Computed values

Task: estimate the PBEsol+D3(BJ) result for cubic carbon bisulfide (Pa-3, No. 205) (at 1.5 GPa) (remark: doubtful: it includes the strain energy of another functional's geometry).
Answer: enthalpy relative to the Pnma phase 9.97 meV/atom

Task: estimate the DFT-HSE06 result for cubic hydrogen chloride (Pm-3m, No. 221) (at 1.5 GPa) (remark: doubtful: it includes the strain energy of another functional's geometry).
Answer: enthalpy relative to the Pnma phase 2044 meV/atom